PBEsol run on Al2C2Hf3Nb (space group P3m1), Ge substituting for Al (next to 6 Al, 3 Hf and 3 Nb), site fraction 1/8 finished: substitution energy = -0.53 eV
r²SCAN run on Li2O (space group Fm-3m), Al substituting for Li, 1 in 32 finished: substitution energy = 5.68 eV